Computed values

[PET-OMAD-S (machine-learned potential)] Ba2SH2 (P-3m1): bulk modulus = 36 GPa
[rVV10] Bi2STeF2 (P3m1): bulk modulus = 44 GPa
[DFT-PBEsol] MgGa2Se4 (P-42m): bulk modulus = 40 GPa
[SevenNet-l3i5 (machine-learned potential)] AgScZr2 (Pmm2): bulk modulus = 73 GPa
[MACE-MPA-0 (machine-learned potential)] K2AcScSe4 (P2/m): bulk modulus = 33 GPa
[PET-OMAD-S (machine-learned potential)] TiNiAl2 (Cmcm): bulk modulus = 128 GPa
[DFT-PBEsol] In3Ga3Sb5P (Cm): bulk modulus = 49 GPa
[PET-OMAD-S (machine-learned potential)] Cu3SnTe4 (I-42m): bulk modulus = 55 GPa
[MACE-MPA-0 (machine-learned potential)] Pb2GeSiTe8 (C2/m): bulk modulus = 28 GPa
[SevenNet-0 (machine-learned potential)] Rb2HgSe (Fm-3m): bulk modulus = 17 GPa
[PET-OMAD-S (machine-learned potential)] Cu2IrGa (P4/mmm): bulk modulus = 194 GPa
[MACE-MPA-0 (machine-learned potential)] Ta2Nb3C2N3 (P-6m2): bulk modulus = 347 GPa
[DFT-PBEsol] KLi2P (R3m): bulk modulus = 24 GPa
[DFT-PBEsol] TaZr4TiN6 (P4mm): bulk modulus = 282 GPa
[HISS] MgZrIrMn (F-43m): bulk modulus = 136 GPa
[DFT-PBEsol] V3TiC4 (Cmmm): bulk modulus = 313 GPa